Calculated properties

crystal  space group  system  experimental value  theory  remark  bulk modulus K [GPa]
NaSbSe2  R-3m  on the lattice of NaAsSe2  -  SevenNet-l3i5+D3(BJ) (machine-learned potential)  -  66
GeTiO4  Cmmm  -  -  rigid-ion Morse (force field)  -  253
ordered AlP0.25As0.75  Pmm2, no. 25  -  -  SevenNet-l3i5 (machine-learned potential)  -  72
delafossite AuAlO2  R-3m, no. 166  -  -  MACE-MPA-0 (machine-learned potential)  -  165
ordered AlTe0.5Se0.5  R3m, no. 160  -  -  PBE+D3(BJ)  -  28
CuAu-I ordered InGaAs2  P-4m2  -  -  PBEsol  -  61
Li2TaSbO6  R3, no. 146  -  -  SevenNet-0 (machine-learned potential)  -  130
ScH2F  P4/mmm, no. 123  fixed InH2F cell  -  PET-MAD-S 1.6 (machine-learned potential)  -  55
C15 RbBi2  -  -  -  PBEsol  -  32
Ni2CoPd  P4/mmm, no. 123  -  -  PET-OMat-S (machine-learned potential)  -  189
La2ZnTiO6 (lanthanum zinc titanate)  Fm-3m, no. 225  -  -  SevenNet-l3i5 (machine-learned potential)  -  170
Na  Im-3m  -  bulk modulus = 6.4 GPa (298 K)  SevenNet-0 (machine-learned potential)  -  7
HfZrTi2N4  R3m, no. 160  -  -  PET-OMAD-S (machine-learned potential)  -  253
BeGeBi2  P3m1, no. 156  -  -  PET-OMAD-S (machine-learned potential)  -  45
In4Ga3As7  R3m, no. 160  R3m ordering, 29% unlike pairs  -  SevenNet-l3i5 (machine-learned potential)  -  51
Ba2SiN2Cl2  C2/m, no. 12  -  -  SevenNet-0 (machine-learned potential)  -  27
AuAl5S8  F-43m, no. 216  -  -  PBE  -  87
ordered Cd0.75Hg0.25Te  P-43m, no. 215  -  -  PBEsol  -  42
Ag (silver)  -  -  bulk modulus = 100.7 GPa (300 K)  PBE  -  91
InGa5As3Bi3  P3m1  -  -  PET-OMat-S+D3(BJ) (machine-learned potential)  -  49
Li2Ag  P6/mmm  -  -  PBEsol  -  37
Cu2AsBr  P3m1, no. 156  -  -  PET-OMat-S (machine-learned potential)  -  51
VFeCoNi  Pmmm  -  -  SevenNet-0 (machine-learned potential)  -  155
NiCuAl2  P4/mmm, no. 123  -  -  MACE-MPA-0 (machine-learned potential)  -  147
Pt3In  Pm-3m, no. 221  fixed Pt3Ag cell  -  BLYP  -  201
GaBSb2  P3m1, no. 156  -  -  PET-OMAD-S (machine-learned potential)  -  68
Ge (germanium)  -  -  bulk modulus = 77 GPa (experimental reference value)  PBE  -  60
NaAsF6 (sodium hexafluoroarsenate)  Fm-3m, no. 225  fixed NaSbF6 cell  -  PBEsol  -  9
GaBNP  P3m1, no. 156  -  -  PBEsol  -  167
Cr4CN3  Pm-3m, no. 221  -  -  MACE-MPA-0 (machine-learned potential)  not the ground state  215
NaGe2  P-3m1, no. 164  -  -  PBEsol  -  34
BaCaF2Br2  R3m  -  -  SevenNet-l3i5 (machine-learned potential)  -  30